At the ωB97M-V//ωB97X-D3(BJ) level, the gas-phase reaction MoCp2 + Si(NH2)(OSiH3)3 → MoH(NHSi(OSiH3)3)Cp2 (second reactant: a molecular model of an amino group on oxide; surface modeled: silicon oxynitride) (remark: not checked against measurements) shows an activation enthalpy at 298 K (from separated reactants, triplet path) of 132.9 kJ/mol.
At the B2GP-PLYP-D3(BJ)//ωB97X-D3(BJ) level, the gas-phase dissociative ionization e⁻ + AsMe2(SiMe3) → AsMe(SiMe3) + CH3⁺ + 2 e⁻ (remark: not checked against measurements) shows a thermochemical threshold energy at 0 K of 12.39 eV.
At the rev-vdW-DF2 level, the reaction SiClI3* → SiClI2* + I* on Mo/Si-terminated tetragonal MoSi2(110) (remark: this method missed its lab check; the barrier may be too low, as DFT didn't follow the whole path) shows an activation barrier from the adsorbed reactant of 0.31 eV and an energy of the transition state relative to the gas-phase reactant of -2.84 eV.
According to r2SCAN+rVV10, the reaction Zn-O + CH3OH → Zn-OCH3 + H-O of one molecule with one Zn-O bond in InGaZnO₄ in non-crystalline form (at one 1.97 Å bond picked for a low transition state, with the attacked Zn bonded to 4 O, and the leaving O to 2 Zn and 2 In at angles of 84°, 113° and 166° to the bond) (remark: a learned potential made the glass; other bonds change too; the highest of 2 saddles; rough, as the saddle's unstable mode wasn't resolved; a higher saddle may lie on the way) has a zero-point correction to the transition-state energy (relative to the free gas and the empty glass) of 0.11 eV.
At the PBEsol ΔSCF on HSE06 geometries level, an O atom (bonded to 2 Si at 1.63 to 1.65 Å with an angle of 168°; 2.9 Å from the defect's centre; 1.3 Å into the amorphous SiO2 from the interface) at a regular Si-Si bond with added N (charge 0; spin moment 1 μB; 1.2 Å into the Si from the interface) in a stack of nitrided SiO2 on Si(001) (remark: atoms' shifts narrowly missed their lab check; one small model of the interface; the mean of any spin-split line) shows a core-level O 1s binding-energy shift (relative to the mean line inside the amorphous SiO2 without the defect) of -0.47 eV.
According to r2SCAN, the nickel interstitial (Niᵢ) in sapphire (Al₂O₃) (net spin 1 μB at charge +1 and 0 μB at charge 0) (remark: one vibration describes it poorly; such values missed their lab check) has a Huang Rhys factor (charge +1, from the geometry of charge 0) of 75, an effective phonon energy (charge +1, along the +1/0 configuration coordinate) of 25 meV, a Huang Rhys factor (charge 0, from the geometry of charge +1) of 61, an effective phonon energy (charge 0, along the +1/0 configuration coordinate) of 30 meV and an emission width at 0 K (hole capture at charge 0) of 0.57 eV.
At the HSE06 on r2SCAN geometries level, an In atom (bonded to 5 O; 3.85 Å from the defect) at an O vacancy holding two H (charge +2; as one H on metal and a hydroxyl; the missing O was bonded to 1 In and 2 Zn; nearest metals Zn at 1.7 Å, In at 2.1 Å, Zn at 2.5 Å, In at 3.4 Å and In at 3.5 Å) in indium zinc oxide (amorphous, 2 In per 1 Zn) (remark: such values missed their lab check, which had only other elements; a learned potential made the glass) shows a quadrupole coupling C_Q of ¹¹⁵In of -204 MHz.
According to r2SCAN + T-matrix and Boltzmann transport, the phosphorus interstitial (Pᵢ) in monoclinic Ga₂O₃ (charge +5, no free-carrier scattering, 1e20 defects/cm³, averaged over directions) (remark: this method missed its lab check on dopants that give free carriers; the defect's scattering is probably a little low; probably a little high, from the phonon mesh; rough, as a distortion around the defect is nearly unstable) has a reduction of the lattice thermal conductivity at 300 K of 55 % and an added thermal resistivity at 300 K of 65 m K/kW.
At the BEEF-vdW on rev-vdW-DF2 geometries level, an ordered monolayer of the thiol C6HF5S (R-SH → RS* + ½ H2, R = pentafluorophenyl) on clean molybdenum (110) surface (2.86 molecules per nm², 1 per cell) (remark: not checked against measurements) shows a work function of the uncoated surface of 4.79 eV.
At the r2SCAN level, cleavage along a (0001) plane doped with Sn at Ru sites in hexagonal Ru in P6₃/mmc, hexagonal (3.95 Sn per nm² or 1 per 4 primitive cells of the plane, neutral cell, cut between atomic planes 2.13 Å apart) (remark: r2SCAN probably overstates the clean faces' magnetism) shows a traction (at a rigid opening of 2.2 Å) of 5.73 GPa.
According to transition-state theory on r2SCAN+rVV10, an isolated Al adatom at the B-type step (triangular microfacet) on Au(111) (remark: this method missed its lab check on barriers; the adatom is metastable, as it's lower once it enters or rearranges the surface) has a rate per path of hopping on the terrace (25 °C) of 7.6e+10 s⁻¹ and a rate per path of hopping on the terrace (100 °C) of 1.7e+11 s⁻¹.
According to G0W0@ωB97X-D3(BJ)//ωB97X-D3(BJ), gaseous PCl2(NCO) (name: dichloro(isocyanato)phosphine) has a binding energy of occupied level 7 (counted from the highest, with levels of like energy grouped) of 14.3 eV, a binding energy of occupied level 8 (counted from the highest, with levels of like energy grouped) of 15.2 eV, a binding energy of occupied level 9 (counted from the highest, with levels of like energy grouped) of 16.8 eV, a binding energy of occupied level 10 (counted from the highest, with levels of like energy grouped) of 16.9 eV, a binding energy of occupied level 11 (counted from the highest, with levels of like energy grouped) of 17.1 eV and a binding energy of occupied level 12 (counted from the highest, with levels of like energy grouped) of 18.2 eV.